DFT results

Compound; Symmetry; Functional; Result; experiment
CsLiAl3SbTe4; Pmm2, #25; optB86b-vdW; E_form -0.63 eV per atom; -
perovskite SrGeO3; -; r2SCAN; "crystallographic density D_x 6.27 g/cc; formation energy ΔE_cp relative to the most competing phases 77 meV/atom; E_coh per atom 5.25 eV per atom"; SrGeO3 (triclinic, P-1): density = 4.47 g/cm³ (direct density measurement)
W2Re2O13; C2; r2SCAN+U+rVV10; calculated electronic band gap 2.97 eV; -
Sr3HfO5; P4/mbm, #127; r2SCAN+rVV10; "crystallographic density D_x 6.14 g/cc; formation energy ΔE_cp relative to the most competing phases 50 meV/atom; E_coh per atom 6.34 eV per atom"; -